DFT results

r2SCAN shifted to the HSE06 gap gives Ba2CrN3 [P-1] a refractive index n at 19° from [100] (λ = 589 nm) of 2.62, a refractive index for 589 nm light polarised at an angle of 22° to the b-axis of 3.00 and a 589 nm refractive index for polarization 39° off the c-axis of 3.11. r2SCAN shifted to the HSE06 gap gives Cs3PdH5 [P4/mbm, tetragonal] a refractive index at 589 nm (E ⊥ c) of 1.87 and a refractive index along the c axis at 589 nm of 1.89. r2SCAN shifted to the HSE06 gap gives CaTiO3 (calcium titanium trioxide) [P4mm, tetragonal] a refractive index at 589 nm (E ⊥ c) of 2.20 and a refractive index along the c axis at 589 nm of 2.17. In experiments on CaTiO3 (perovskite, Pnma), the refractive index is 2.34 (mean index) and the refractive index is 2.34 (natural mineral). r2SCAN+rVV10 shifted to the HSE06 gap predicts that K2DyHoSe4 [P2/m, monoclinic] has a RI (λ = 589 nm, ⊥ ab plane) of 2.31, a n_b(589 nm) of 2.48 and a refractive index n along [100] at λ = 589 nm of 2.48.